vdW-DF2 predicts that a neutral Ge vacancy (site 3 of 12) in Ge3Si in Pm (64-atom cell, Si-rich) (remark: doubtful: it includes the strain energy of another functional's geometry) has a ΔEf of 1.5 eV.
DFT-PBEsol gives a neutral Ti vacancy (13-fold site) in Ti4MnCu in P4/mmm (24-atom cell, from the pure elements) a ΔEf of 3.6 eV.
mBEEF predicts that a neutral yttrium-on-aluminum antisite (next to 10 Al) in Al11RuY in P-1 (26 atoms per supercell, pure elements as reference) (remark: doubtful: it includes the strain energy of another functional's geometry) has a ΔEf of 0.8 eV.
r2SCAN+rVV10 predicts that a neutral arsenic-on-aluminum antisite in AlIn3As4 in P3m1 (32 atoms per supercell, pure elements as reference) has a ΔEf of 2.2 eV.
DFT-PBEsol gives a neutral missing zinc atom (site 1 of 3) in Zn3Ba4Ge in Pmm2 (32 atoms per supercell, pure elements as reference) a ΔEf of 0.8 eV.
OFR2 predicts that a neutral zinc-on-silicon antisite in Zn2CaSrSi2 in P-3m1 (24 atoms per supercell, pure elements as reference) (remark: doubtful: it includes the strain energy of another functional's geometry) has a ΔEf of 1.0 eV.
DFT (LDA) gives a neutral platinum-on-tellurium antisite (site 1 of 2) in Pt5Se6Te4 in P-1 (30 atoms per supercell, pure elements as reference) (remark: doubtful: it includes the strain energy of another functional's geometry) a ΔEf of 1.7 eV.
DFT-PBEsol gives a neutral missing tin atom (9-fold site) in Sn3PdSr in I4mm (25 atoms per supercell, pure elements as reference) a ΔEf of 1.4 eV.
BEEF-vdW predicts that a neutral S vacancy (site 4 of 6) in Cd5ZnS6 in Pm (24-atom cell, from the pure elements) (remark: doubtful: it includes the strain energy of another functional's geometry) has a ΔEf of 2.5 eV.
DFT-r2SCAN gives a neutral germanium-on-titanium antisite (14-fold site) in IrTi6Ge2 in P-62m (27 atoms per supercell, pure elements as reference) a ΔEf of 0.6 eV.
DFT-PBEsol gives a neutral missing gallium atom (next to 3 As and 1 P) in Al4Ga3P6As in R3m (56 atoms per supercell, pure elements as reference) (remark: doubtful) a ΔEf of 3.3 eV.
SevenNet-l3i5 (machine-learned potential) gives a neutral tellurium-on-bismuth antisite (next to 2 Se and 4 Te) in a sheet of Bi2Sb4SeTe8 (30 atoms per supercell, pure elements as reference) a ΔEf of 0.9 eV.
DFT-PBEsol predicts that a neutral P interstitial in Ga4Al2P3As3 in Pm (24-atom cell, from the pure elements) has a ΔEf of 2.9 eV.
DFT-HSE06 predicts that a neutral Rh vacancy in CaRh3Sn2 in P6mm (36-atom cell, from the pure elements) (remark: doubtful: it includes the strain energy of another functional's geometry) has a ΔEf of 1.5 eV.
r2SCAN+rVV10 predicts that a neutral gallium-on-indium antisite (site 2 of 3) in Ga2In3N5 in R3m (30 atoms per supercell, pure elements as reference) (remark: doubtful: it includes the strain energy of another functional's geometry) has a ΔEf of -1.1 eV.
DFT-HSE06 predicts that a neutral missing oxygen atom (1-fold site) in nickel(II) perrhenate (NiRe2O8) in P-3m1 (33 atoms per supercell, pure elements as reference) (remark: doubtful: it includes the strain energy of another functional's geometry) has a ΔEf of 3.4 eV.
PET-MAD-S 1.6 (machine-learned potential) predicts that a neutral sulfur-on-selenium antisite (next to 3 Cd and 1 Zn) in Zn5Cd3S5Se3 in P1 (32 atoms per supercell, pure elements as reference) has a ΔEf of -0.3 eV.
DFT-PBEsol gives neutral oxygen in an interstitial position in Pt9Ti2Ge in P4/mmm (24 atoms per supercell, pure elements as reference) a ΔEf of 4.2 eV.
PET-MAD-S 1.6+D3(BJ) (machine-learned potential) gives a neutral In vacancy (site 2 of 5) in In7GaP6Sb2 in Cm (32-atom cell, from the pure elements) a ΔEf of 3.0 eV.
DFT-PBEsol gives a neutral missing barium atom in SnGa3Au4Ba2 in P-4m2 (30 atoms per supercell, pure elements as reference) a ΔEf of 3.4 eV.
DFT-PBEsol gives a neutral missing tantalum atom in Ta3ZrCa3N8 in R-3m (30 atoms per supercell, pure elements as reference) a ΔEf of 9.9 eV.
r2SCAN+D3(BJ) predicts that a neutral phosphorus-on-arsenic antisite (site 2 of 3) in Al5GaP3As3 in Pm (24 atoms per supercell, pure elements as reference) (remark: doubtful: it includes the strain energy of another functional's geometry) has a ΔEf of -0.2 eV.
DFT (LDA) gives a neutral bismuth-on-tellurium antisite (site 2 of 2) in BiAg5Te6 in C2/m (36 atoms per supercell, pure elements as reference) (remark: doubtful: it includes the strain energy of another functional's geometry) a ΔEf of 0.4 eV.
N12 gives a neutral nickel-on-platinum antisite (4-fold site) in Ga4NiPt3La2 in P-4m2 (30 atoms per supercell, pure elements as reference) (remark: doubtful: it includes the strain energy of another functional's geometry) a ΔEf of 0.8 eV.
DFT-HSE06 predicts that a neutral Ca vacancy (9-fold site) in Ca3Cu2Mn2Sb4 in P-3m1 (33-atom cell, from the pure elements) (remark: doubtful: it includes the strain energy of another functional's geometry) has a ΔEf of 3.4 eV.
DFT-r2SCAN predicts that a neutral missing vanadium atom (site 3 of 3) in NbTa2V3C6 in P4mm (48 atoms per supercell, pure elements as reference) has a ΔEf of 4.4 eV.
DFT-HSE06 gives a neutral missing silver atom in Ag2Au5 in P-1 (supercell of 28 atoms, under silver-rich conditions) (remark: doubtful: it includes the strain energy of another functional's geometry) a ΔEf of 0.8 eV.
PET-MAD-S 1.6 (machine-learned potential) gives neutral hydrogen in an interstitial position in Ca3N in P63/mcm (supercell of 24 atoms, under calcium-rich conditions) a ΔEf of -0.6 eV.
r2SCAN+SOC gives a neutral missing lanthanum atom (14-fold site) in SnLa5Ge2 in Fmmm (32 atoms per supercell, pure elements as reference) a ΔEf of 1.3 eV.
OFR2 gives a neutral strontium-on-platinum antisite (site 1 of 3) in InZn3Pt4Sr2 in P-4m2 (30 atoms per supercell, pure elements as reference) (remark: doubtful: it includes the strain energy of another functional's geometry) a ΔEf of 2.1 eV.
DFT-PBEsol predicts that a neutral Si vacancy (site 4 of 8) in Zr3Ti4NiSi8 in Pm (32-atom cell, from the pure elements) has a ΔEf of 2.8 eV.
DFT-HSE06 predicts that a neutral missing yttrium atom (14-fold site) in Rh4ZrY3 in P4/mmm (32 atoms per supercell, pure elements as reference) (remark: doubtful: it includes the strain energy of another functional's geometry) has a ΔEf of 3.2 eV.